Computed values

PBE+D3(BJ) predicts that ordered Cd$_{0.5}$Zn$_{0.5}$SnO$_{2}$ [Pmm2, orthorhombic] has a density of states N(E) averaged over approximately E$_{F}$ ± 0.2 eV of 0.109 states/eV per atom.

MACE-MPA-0 (machine-learned potential) predicts that Sr$_{2}$SnNbO$_{6}$ [P4/mmm, tetragonal] has a Hill shear modulus of 70.49 GPa, a Young's modulus (Voigt–Reuss–Hill average) of 179.2 GPa, a stiffness matrix element C11 of 260.8 GPa, a stiffness matrix element C12 of 61.10 GPa, a stiffness matrix element C13 of 66.99 GPa and a stiffness matrix element C33 of 262.2 GPa.